r2SCAN ΔSCF on r2SCAN+rVV10 geometries gives a Zr atom (bonded to 3 N and 5 C, and to F of the surface) of intact adsorbed ZrCp(NMe2)3 on Si(100)-(2×1):F with F–Si–Si–F dimers (θ = 0.85 nm⁻²) (remark: its lab check passed, but had no case like this; its calibration, in a metal, may not carry over; at best metastable, as a reacted form is lower; less sure for a transition metal in a compound) a Zr 3d5/2 core ionization energy (relative to the vacuum level of the surface with no adsorbate, calibrated using one experimental peak) of 186.79 eV.